DFT results

When the aqueous cleavage of the Zr-O bond of ZrF3-OZr(OH)3 (a cluster model of ZrO2) by acid hydrolysis with H3O⁺ (3 further explicit waters, etchant at 1 mol/L, hydrolysis) is calculated with ωB97M-V/C-PCM//B3LYP-D4 (remark: this method missed its lab check; includes the metal's uptake of water; the metal may hold too few waters; forms with a further bridge, which can be much lower, were left out), the Gibbs energy of the reactant complex relative to the separated reactants (25 °C) is -155.0 kJ/mol, the Gibbs energy of the transition state relative to the separated reactants (Zr-O breaks, 25 °C) is -100.5 kJ/mol and the Gibbs energy of the product complex relative to the separated reactants (25 °C) is -117.1 kJ/mol.
We ran r2SCAN-D4/SMD//B3LYP-D4 on the aqueous cleavage of the Ga-P bond of Ga(OH)2(H2O)-PH2 (a cluster model of GaP) by water (4 further explicit waters, in pure water, hydrolysis) (remark: this method missed its lab check; includes the metal's uptake of water; the metal may hold too few waters) and found that its Gibbs energy of the reactant complex relative to the separated reactants (25 °C) is -22.6 kJ/mol, its Gibbs energy of the first transition state relative to the separated reactants (2 H transfers, 25 °C) is 36.5 kJ/mol, its Gibbs energy of the intermediate relative to the separated reactants (with the bond whole and no new group other than water on the metal, 25 °C) is -1.3 kJ/mol and its Gibbs energy of the product complex relative to the separated reactants (25 °C) is -20.4 kJ/mol.
When Si nitride Si-N bond cleavage by HF₂⁻ (Si(NH₂)₂F-NHSiH₃ cluster, aqueous phase) (no further explicit waters, etchant at 1 mol/L, associative path) is calculated with ωB97M-V/SMD//B3LYP-D4 (remark: this method missed its lab check; with so few waters the separated reactants lie too high, so the etchant seems too reactive), the Gibbs energy of the reactant complex relative to the separated reactants (25 °C) is 12.6 kJ/mol, the Gibbs energy of the first transition state relative to the separated reactants (Si-F forms, 25 °C) is 29.5 kJ/mol, the Gibbs energy of the first intermediate relative to the separated reactants (adduct, 25 °C) is 5.9 kJ/mol, the Gibbs energy of the second transition state relative to the separated reactants (H transfer, 25 °C) is 34.4 kJ/mol, the Gibbs energy of the second intermediate relative to the separated reactants (adduct, 25 °C) is 14.5 kJ/mol and the Gibbs energy of the third transition state relative to the separated reactants (Si-N breaks, 25 °C) is 27.2 kJ/mol.
We ran ωB97M-V/SMD//B3LYP-D4 on the aqueous cleavage of the B-N bond of B(OH)2-NHBH2 (a cluster model of boron nitride) by OH⁻ (explicit solvation by 3 further H2O, 1 mol dm⁻³ etchant, by an associative mechanism) (remark: this method missed its lab check) and found that its Gibbs energy of the reactant complex relative to the separated reactants (25 °C) is 5.6 kJ/mol, its Gibbs energy of the first transition state relative to the separated reactants (B-O forms and H transfer, 25 °C) is 46.3 kJ/mol, its Gibbs energy of the intermediate relative to the separated reactants (adduct, 25 °C) is -6.3 kJ/mol, its Gibbs energy of the second transition state relative to the separated reactants (B-N breaks and H transfer, 25 °C) is 75.8 kJ/mol and its Gibbs energy of the product complex relative to the separated reactants (25 °C) is -35.2 kJ/mol.